rev-vdW-DF2 predicts that AlH(CH3)2 adsorbed on Al/Ni-terminated NiAl(110) precovered with 3.2 CH2CHCH2 per nm² (0.94 nm² cell) has a shortest bond from adsorbate Al to surface Ni of 2.48 Å, a shortest bond from adsorbate Al to surface Al of 2.98 Å, a shortest bond from adsorbate H to surface Ni of 1.58 Å, a longest Al-C bond length within the adsorbate of 2.02 Å and a Al-H bond length within the adsorbate of 1.87 Å.